Calculated properties

At the vdW-DF2 level, a substitutional N impurity at the O site (N_O) (next to 4 Cd) in tetragonal ordered Mg₀.₂Cd₀.₈O [I-4] (substituted fraction x = 1/20) shows a net spin magnetic moment per cell of 1.074 Bohr magnetons and a maximum site-projected spin moment of 0.445 Bohr magnetons. At the SCAN+rVV10 level, Fr2BeSe2 [Ibam] shows a theoretical largest eigenvalue gap in the neighborhood of the Fermi level of 2.317 eV and a theoretical E_LUMO − E_HOMO of 2.317 eV. According to HSE12s, monoclinic ordered Pd₂NiSi₃.₅Ge₀.₅ [Cm] has a DOS near EF (about ±0.4 eV) of 0.249 states/eV per atom. According to r²SCAN, a substitutional S impurity at the N site (S_N) (next to 4 Al) in monoclinic Ga₄Al₃N₃P₄ [Cm] (substituted fraction x = 1/9) (remark: doubtful) has a net spin magnetic moment per cell of 0.248 Bohr magnetons and a maximum site-projected spin moment of 0.018 Bohr magnetons. At the SOGGA level, trigonal titanium disilicide [P3₂12] shows a DOS near EF (about ±0.4 eV) of 0.404 states/eV per atom. According to r²SCAN, a (10-10) slab of trigonal MgZn₅Se₄Te₂ [P31m] (12.4 Å thick film) has an electron affinity of 3.43 eV. At the BLYP level, Ni substituting for Co in Y5Co2Pt [Fmmm] (1 in 8) (remark: doubtful: it includes the strain energy of another functional's geometry) shows a ΔE_sub of -0.31 eV. According to vdW-DF3-opt2, a (010) slab of monoclinic Zr₂CoGa [P2₁/m] (3.7 Å thick film) has a DOS near EF (about ±0.2 eV) of 1.008 states/eV per atom. According to r²SCAN, rhombohedral MoGeO₂ [R-3m] has a unit-cell edge length a of 2.802 Å, a lattice parameter c of 20.77 Å, a mass density of 7.078 g/cm³, a mean distance to the closest neighbouring atom of 2.107 Å and a minimum distance between any two atoms of 2.103 Å. At the BEEF-vdW level, a substitutional Sn impurity at the Bi site (Sn_Bi) in monoclinic LaGaSbBi [P2₁] (substituted fraction x = 1/8) (remark: doubtful: it includes the strain energy of another functional's geometry) shows a ΔE_sub of 0.19 eV. According to SOGGA, a neutral Pd vacancy (site 2 of 5) in MgSc3Pd12 [P4/mmm] (32-atom cell, from the pure elements) (remark: doubtful: it includes the strain energy of another functional's geometry) has a formation energy E_f of 1.91 eV. At the OFR2 level, a substitutional Cd impurity at the Mg site (Cd_Mg) in tetragonal Mg₂YPt₉ [P4/mmm] (substituted fraction x = 1/4) shows a DOS near EF (about ±0.4 eV) of 0.784 states/eV per atom. At the r²SCAN+rVV10 level, a (110) slab of tetragonal CrRh [P4/mmm] (9.2 Å thick film) (remark: doubtful: it includes the strain energy of another functional's geometry) shows a surface formation energy of 1.89 J/m^2. According to PET-OMat-S+D3(BJ) (machine-learned potential), a (010) slab of orthorhombic K₂VCl₃F [Immm] (9.8 Å thick film) (remark: not the ground state) has a surface formation energy of 0.38 J/m^2. At the r²SCAN level, tetragonal La₄GeAs₂ [I-42d] shows a unit-cell edge length a of 9.285 Å and a lattice parameter c of 9.272 Å. At the MACE-MPA-0 (machine-learned potential) level, orthorhombic YScPd [Pnma] shows a lowest zone-center optical phonon frequency (negative if imaginary) of 61.85 cm^-1. According to r²SCAN, a (110) slab of tetragonal V₄MoMn₅ [P4/mmm] (8.1 Å thick film) has a surface formation energy of 3.32 J/m^2. At the N12-SX level, the (010) surface of Cs2SnZn2Te4 [C2/m] (9.0 Å film) shows a theoretical energy band gap of 1.74 eV. According to r²SCAN, monoclinic ordered Cs₀.₅Na₀.₅CdSb [C2/m] has a volume per atom of 32.8 A^3/atom. At the r²SCAN level, ThPtAl [P31m] shows a DOS near EF (about ±0.4 eV) of 0.450 states/eV per atom. At the PET-OMAD-S+D3(BJ) (machine-learned potential) level, monoclinic InSb₃SeSTe₄ [Pm] shows a G_VRH of 19.25 GPa, a polycrystalline Young's modulus (Hill) of 50.66 GPa, a maximum zone-centre vibrational frequency of the computational cell of 224.5 cm^-1, a mixing energy relative to InSb₃S₂Te₄ and InSb₃Se₂Te₄ in the Pm structure of 2.138 meV/atom and a Poisson's ratio νH in the Hill approximation of 0.316. At the LDA level, neutral interstitial C (Cᵢ) in tetragonal Sc₂ZrGa₉ [P4/mmm] (48-atom simulation cell) shows a DOS near EF (about ±0.4 eV) of 0.356 states/eV per atom. At the HSE level, a (100) slab of tetragonal CoSn₄ [P4/nbm] (6.2 Å thick film) shows a net magnetic moment μ of 0.27 μB per atom. According to optB88-vdW, a neutral Al antisite on the Nb site (Al_Nb) in trigonal NbWAlC [P-3m1] (pure-element reservoirs, 32-atom supercell) (remark: doubtful: it includes the strain energy of another functional's geometry) has a formation energy E_f of 1.45 eV.